DFT results

[rMS-RPBEl] SnSb4Te7 (space group P-3m1), germanium-on-antimony substitution (site 1 of 2), 1 of 12 replaced (remark: doubtful: it includes the strain energy of another functional's geometry): ΔE_sub = 0.22 eV
[HSE06] Sn3O4 (space group P21/c), molybdenum-on-tin substitution (3-fold site), 1 of 12 replaced (remark: doubtful: it includes the strain energy of another functional's geometry): ΔE_sub = 2.94 eV